GdOs2Si2(100) (space group I4/mmm, tetragonal), film thickness 4.1 Å by r²SCAN (remark: doubtful: it includes the strain energy of another functional's geometry) -> surface energy 2.43 J/m²
AgAuCuSn(010) (space group P2_1/m, monoclinic), film thickness 9.0 Å by HSE06 (remark: doubtful: it includes the strain energy of another functional's geometry) -> surface energy 0.80 J/m²